First-principles data

In2Al5 (R-3m) (+2.4% uniaxial strain along [11-20]) was studied in PBE, where its lattice parameter c equals 51.06 Å, its mass per unit volume equals 4.329 g/cm³, its ⟨d$_{NN}$⟩ equals 2.883 Å, its shortest bond length from In to its first coordination sphere equals 3.050 Å, its first-shell In bond distance (max.) equals 3.341 Å and its average transverse strain equals -0.742 %.
Within PBE, orthorhombic NbMoSi$_4$ (Cmme) is found to have a calculated band gap of 0.0 eV.